DFT results

* AlNi₂Li [P4/mmm]: SevenNet-l3i5 (machine-learned potential) elastic modulus C44 79.68 GPa, ν_H 0.336
* W₂Ti₂N₃ [I4/mmm]: LAK (remark: doubtful: it includes the strain energy of another functional's geometry) formation enthalpy -0.95 eV/atom
* Zn₂CuAu [Pmmn], -2.4% biaxial (001) strain at constant perpendicular cell length: vdW-DF3-opt1 mean density of states in a window of roughly ±0.2 eV centred on E_F 0.282 states/eV per atom
* BaLaTi2N5 [P4/mmm], +0.5% uniaxial strain along [001]: PET-OMat-S (machine-learned potential) strain-induced change in total energy 0.199 meV atom⁻¹, uniaxial stress (tension positive) 0.842 GPa
* CuRu₂Hf [P4/mmm], under 12 GPa: HSE06 calculated energy band gap 0.00 eV
* Mn2C [Pnnm]: r²SCAN net magnetization 1.75 μB/atom
* NiRu₅Si₆ [C2/m]: r²SCAN V/N 12.2 A^3/atom
* Bi₂SnHg [Fm3̄m]: HSE06 (remark: doubtful: it includes the strain energy of another functional's geometry) formation enthalpy 0.13 eV/atom